We ran HSEsol on Y6MoO12 (R-3) (-1.5% uniaxial deformation along [11-20]) and found that its computed band gap is 3.59 eV.
We ran PBEsol on Co2Zn2Si (P-3m1) and found that its volume is 12.6 Å³/atom.
When ordered Mg0.2Zn0.8S (I-4) is calculated with PBEsol, the bulk modulus B is 74 GPa.
We ran r2SCAN+D3(BJ) on In4BiSb3S4 (P1) and found that its hole eff. mass (directional harmonic avg.) is 0.566 m_e, its frequency of the highest optical mode at Γ in the computed cell is 290.4 cm-1 and its formation energy referenced to the C2/m phases of InSbS and InBiS is -0.588 meV/atom.
We ran PBEsol on VTl2F4 (I4/mmm) and found that its wavenumber of the lowest-lying optical phonon at the Brillouin zone centre (negative if imaginary) is 29.92 cm-1.
We ran MS-PBEl on HfNb2Si2C5 (P3m1) and found that its electronic DOS in a window of about ±0.2 eV centered on the Fermi energy is 0.335 states/eV per atom.
We ran AM05 on CuAu2Ag6Sn3 (C2/m) (remark: doubtful: it includes the strain energy of another functional's geometry) and found that its enthalpy of formation is -0.04 eV/atom.
When Rh3Zn (P4/mmm) is calculated with HSE12 (remark: doubtful), the avg. Fermi velocity vF is 5.918 10⁵ m/s.